Simulation summary

pristine molybdenum (110) substrate, N atom (bonded to 2 C and Sn, and to Mo of the surface; one of 2 alike) of intact adsorbed Sn(NMe2)4, 0.89 nm⁻² coverage by RPBE ΔSCF on r2SCAN+rVV10 geometries (remark: not checked against measurements; at best metastable, as a reacted form is lower) → N 1s BE shift vs. N bonded to 2 C and Sn in Sn(NMe2)4(g) (WF of adsorbate-free surface added) -0.80 eV
wurtzite AlN with Ca on 8.33% of the cation sites and Sn on 8.33% of the cation sites, stress-free, one quasi-random Al40Ca4Sn4N48 cell by HSE (remark: this method missed its lab check) → theoretical energy gap (counting any defect levels) 3.36 eV